Task: estimate the TM result for Cs$_{3}$PS$_{3}$ (space group R3m, #160) (uniaxial strain ∥ [1$\bar{1}$00]: -1.5%).
Answer: strain energy per atom 0.580 meV/atom and uniaxial normal stress (compression negative) -0.352 GPa

Task: estimate the LDA result for BiCd$_{2}$Ag$_{3}$O$_{6}$ (space group C2/m, #12) (biaxially strained by -1% in the (010) plane).
Answer: atomic volume 15.2 Å³/atom